Simulation summary

According to DFT-r2SCAN, SrLaInO4 (space group Pca21) has a lattice thermal conductivity in its best direction at 300 K by the Boltzmann equation in r2SCAN of 3.53 W/(m K).

According to DFT-r2SCAN, ordered ZnSnSb₀.₅P₁.₅ (space group P222₁) has a net moment of 0.00 μB/atom.

At the phonons alone in PBEsol, at 300 K level, Co₃Nb₂Si Laves phase shows a mean free path of electrons at 300 K of 1.3 nm.

At the DFT-r2SCAN level, face-centered cubic osmium shows a net moment of 0.00 μB/atom.

According to DFT-r2SCAN, RuMoV₂ (space group Fm3̄m) has an energy of formation of -0.31 eV/atom.

According to r2SCAN0, dibarium germanate (space group I4/mmm) has an energy of formation of -2.58 eV/atom.

According to DFT-r2SCAN, Pd₄Na₃Ge₄ (space group I4̄3m) has a phonon-limited resistivity at 300 K along the best direction in r2SCAN, with any correction for spin-orbit coupling of 27.12 μΩ cm.

At the DFT-r2SCAN level, GaInTe (space group Imma) shows a volume of 28.8 Å³/atom.